Computed values

Formula  System  Functional  Remark  Result
gaseous InH(OMe)2  name: hydridodimethoxoindium  ωB97M-V//ωB97X-D3(BJ)  -  contribution of indium 5p atomic orbitals to the molecular orbital holding the excess electron in the relaxed anion 42 %; contribution of indium 5s atomic orbitals to the molecular orbital holding the excess electron in the relaxed anion 26 %; contribution of oxygen 2p atomic orbitals to the molecular orbital holding the excess electron in the relaxed anion 14 %; contribution of hydrogen 1s atomic orbitals to the molecular orbital holding the excess electron in the relaxed anion 10 %; portion of the geometry-optimised anion's extra-electron orbital falling outside the shells occupied in the free atoms 6 %; root-mean-square radius of the excess electron's orbital at the optimized anion geometry 2.0 angstrom
single ruthenium adatom on ruthenium (0001) with titanium on a quarter of the top-layer lattice sites  -  RPBE  the same calculation in r2SCAN+rVV10 missed its lab check on metal adatoms; the added element's arrangement is assumed  adsorption energy relative to the free atom (negative = bound) -5.202 eV
surface decomposition of SiI3CH3* to SiI2CH3* + I* on the Si termination of NbSi2(10-12)  -  RPBE//rev-vdW-DF2  -  transition-state energy referenced to the vapor-phase reactant 0.68 eV
adsorbate-free c(4×4)β GaAs(001)  reaction Ga(C2H5)3(g) → Ga(C2H5)2* + C2H5* (dissociative adsorption) at the two atoms of one dimer (bare As and bare As), the dimer is the middle one of its block, 1.28 nm² cell  r2SCAN+rVV10  -  length of the newly formed Ga-As bond in the product 2.50 angstrom; length of the newly formed C-As bond in the product 1.97 angstrom
the (10-12) twin boundary in WC-type MoP  -  PBEsol + Landauer transport  the same calculation in r2SCAN missed its lab check on pure metals' clean boundaries  RA product 1.09 fΩ m²; mean reflection coefficient for electrons 44.4 %; Landauer conductance per unit area 0.4095 ×10¹⁵ S/m²
third transition state in the aqueous cleavage of the Si-O bond of Si(OH)2F-OSiH3 (a cluster model of SiO2) by acid hydrolysis with H3O⁺  6 further explicit waters, etchant at 1 mol/L, associative path; at this point: 2 H transfers  B3LYP-D4/C-PCM  -  Si–O_LG distance (LG: leaving group) 1.852 angstrom; magnitude of the imaginary wavenumber 602 cm⁻¹
calcium-doped wurtzite ZnO (8.33% of cation sites)  (0001) film at +1% biaxial strain, one quasi-random Zn44Ca4O48 cell  r2SCAN+rVV10  -  effective coordination number of Zn 4.0; average bond distance of Zn to its bonded neighbors 1.977 angstrom; effective coordination number of Ca 4.1; average bond distance of Ca to its bonded neighbors 2.211 angstrom; effective coordination number of O 3.9; average bond distance of O to its bonded neighbors 1.986 angstrom
diamond (carbon)  C_i center, in its lowest form at each charge  r²SCAN  the spin is unsure  trap level Et − Ev (0/−) 3.68 eV; pressure dependence of the (0/-1) level above EV, d(ET − EV)/dP 2 meV/GPa; ∂(E_CBM − ε(0/-1))/∂P 3 meV/GPa
two-atom system of uncharged Rb and Nb in free space  lowest electronic state found, classical scattering by the repulsive part of the potential, by centre-of-mass energy  scalar-relativistic ωB97M-V  not checked against measurements  momentum transfer cross-section σmt at a collision energy of 100 eV 5.00 Å²; momentum transfer cross-section σmt at a collision energy of 300 eV 3.10 Å²; momentum transfer cross-section σmt at a collision energy of 1000 eV 1.63 Å²; momentum transfer cross-section σmt at a collision energy of 3000 eV 0.846 Å²
amorphous In-Ga-Zn-O (In:Ga:Zn = 5:1:6)  O atom (neighbours In at 2.05 Å (which has 3 O), In at 2.08 Å (5 O), In at 2.22 Å (6 O); 3.63 Å from the defect) at an O vacancy (charge +1; the missing O was bonded to 2 In and 2 Zn; nearest metals In at 2.0 Å, Zn at 2.1 Å, In at 2.2 Å, Zn at 2.6 Å and Ga at 3.6 Å)  r²SCAN  a learned potential made the glass; this form is never the stable one in HSE06  spin-up minus spin-down s-electron count in the atomic PAW sphere 0.004 electrons; p-projected spin density integrated over the atomic PAW sphere 0.063 electrons
CH3C(CH2)(CH3)N* → CH3C(CH3)N* + CH2* on Mo(111)  -  RPBE//rev-vdW-DF2  -  energy barrier for the surface reaction from the adsorbed initial state 0.56 eV
SiF4 adsorbate on Si–CH3-functionalized α-cristobalite SiO2(101) (Si–CH3: 4.9 nm⁻²)  coverage 0.61 per nm², intact  r2SCAN+rVV10  not checked against measurements  Ead (negative values indicate attraction to the surface) -0.25 eV